Simulation summary

Calculations on ZnMe2 adsorbed on bare C54-TiSi2(001) (associative (non-dissociative) adsorption at 0.64 nm⁻²) with r²SCAN+rVV10 (remark: the thin slab distorts; the surface is metastable, as it has a lower form) yield a net Bader charge of the adsorbate of -0.46 e and a ΔWF on adsorption of -0.07 eV.